Task: estimate the RPBE//r2SCAN+rVV10 result for the removal of one surface atom as LaF3(g) on hexagonal La<sub>2</sub>O<sub>3</sub>(0001) dosed from the pristine state to 3.3 adsorbed HF per nm² (lateral cell area of 1.20 nm²) (remark: not checked against measurements; a rebuilt layer, which a real surface needn't reach; an upper bound).
Answer: E<sub>rem</sub>, lowest value among the sites found, any ligands sourced from the surface 5.87 eV

Task: estimate the r2SCAN on r2SCAN+rVV10 geometries result for intact adsorbed 2,2,6,6-tetramethyl-3,5-heptanedione (enol) on α-cristobalite SiO<sub>2</sub>(101) slab terminated by 2.4 Me3SiO and 2.4 OH groups per nm² of surface (coverage 0.61 × 10¹⁴ cm⁻²) (remark: one of several forms of this termination).
Answer: adsorbate-induced vacuum level shift relative to the adsorbate-free surface -0.64 eV

Task: estimate the r2SCAN result for an O atom (bonded to 1 In, 1 Ga and 1 Zn; 2.93 Å from the defect) at an O vacancy with one H 3.6 Å away (charge -1; as H on metal; the missing O was bonded to 3 In and 1 Ga; the metals nearest to the vacant site are Zn at 1.5 Å, Ga at 1.6 Å, In at 2.5 Å, Zn at 2.8 Å and Zn at 3.5 Å) in amorphous In-Ga-Zn-O (In:Ga:Zn = 3:1:2) (remark: such values missed their lab check; a learned potential made the glass; it may ionize in a larger cell; metals trap two of the electrons, and in HSE06 such forms are almost never as stable as charge +1).
Answer: ¹⁷O quadrupolar coupling constant C_Q 4.16 MHz and η (EFG) 0.81

Task: estimate the r2SCAN on HSE06 geometries result for the S<sub>O</sub>-W<sub>Hf</sub> complex in monoclinic HfO<sub>2</sub> in P2<sub>1</sub>/c (charge -1, spin 3/2, on the O site with 3 Hf at a mean 2.08 Å, about C1 symmetry, nucleus: Hf with 7 O at 1.99 to 2.28 Å, 3.84 Å from the atom with the most spin).
Answer: local spin population from Voronoi analysis 0.034 electrons

Q: What does r2SCAN+rVV10 give for ferroelectric orthorhombic (Pca2_1) Hf<sub>0.5</sub>Zr<sub>0.5</sub>O<sub>2</sub>(111) sandwiched between short-circuited Pt(111) electrodes (6 cation planes thick, ordered alloy, fcc Pt strained to fit the film, abrupt single-domain model, polarization counted from cubic fluorite, with 1 O removed for each outermost cation at its top interface, polarized away from the top interface, at the interface that the polarization points toward) (remark: not checked against measurements)?
A: The interfacial Zr–Pt contact density (Zr in the film, Pt in the electrode) is 13.3 per nm², the d<sub>min</sub>(Zr_film–Pt_electrode) is 2.90 Å and the mean interfacial bond length between film Zr and electrode Pt is 3.24 Å.

Q: What does binary-encounter-Bethe (BEB) theory on G0W0 levels//ωB97X-D3(BJ) give for gaseous TeCl (name: tellurium monochloride) (remark: this method missed its lab check)?
A: The maximum total ionisation cross section by electron impact is 9.08 Å².

Q: What does r2SCAN give for an O atom (bonded to 3 Ga; 2.34 Å from the defect) at interstitial H (charge -1; as H on metal; nearest metals Ga at 1.6 Å, Ga at 2.1 Å, In at 2.9 Å, Ga at 3.0 Å and Ga at 3.0 Å) in amorphous indium-gallium oxide (1:5 In:Ga) (remark: such values missed their lab check; a learned potential made the glass; usually not the lowest form at this charge)?
A: The ¹⁷O quadrupolar coupling constant C_Q is 5.45 MHz and the η (EFG) is 0.29.

Q: What does RPBE//r2SCAN+rVV10 give for the etch reaction CuCl2(s) + CH3SH(g) → CuCl(SCH3)(g) + HCl(g) of CuCl<sub>2</sub> (bulk) in C2/m (remark: only r2SCAN+rVV10 has a lab check's verdict)?
A: The overall reaction energy per atom removed is 0.30 eV.

Task: estimate the PBEsol result for Sr<sub>5</sub>Ti<sub>4</sub>O<sub>13</sub>:Ca (Ruddlesden-Popper structure, 2 Ca in place of Sr per 2 f.u.) (lowest arrangement found, stress-free, space group Cc, the ideal Ruddlesden-Popper cell's axes a ≤ b) (remark: not checked against measurements; the cell is polar, so this may be a frozen ferroelectric's response; includes local shifts around the defects).
Answer: formal-charge ionic polarization 6.9 μC/cm2

Task: estimate the r2SCAN+rVV10 result for Mn_Mo–H_ad complex in free-standing monolayer 2H-MoTe<sub>2</sub> (remark: the same atoms are lower as another defect; not checked against measurements).
Answer: formation energy when neutral (from α-Mn, H2 gas and bcc Mo) 1.55 eV

Q: What does optB88-vdW//rev-vdW-DF2 give for *Ru(CO)<sub>4</sub> decomposition to *Ru(CO)<sub>3</sub> + *CO over the Al-terminated (100) facet of RuAl already covered by 13.0 H adatoms per nm² (simulation cell of 1.07 nm² in the surface plane) (remark: the same calculation in rev-vdW-DF2 missed its lab check on clean surfaces' barriers; the saddle has no imaginary mode on a rigid slab; the layer rearranges into a higher form than its reference, and a lower one may exist)?
A: The apparent activation barrier, referenced to the gas-phase reactant is -2.79 eV and the transition-state destabilization relative to the clean surface, both energies referenced to the gas (positive = less stable) is 0.28 eV.

Task: estimate the RPBE//r2SCAN+rVV10 result for the removal of one surface atom as NO(g) on initially bare (100) surface of NbN after N→O exchange of 7.7 per nm² (lateral cell area of 0.78 nm²) (remark: not checked against measurements; a rebuilt layer, which a real surface needn't reach; an upper bound).
Answer: E<sub>rem</sub>, lowest value among the sites found, any ligands sourced from the surface 7.69 eV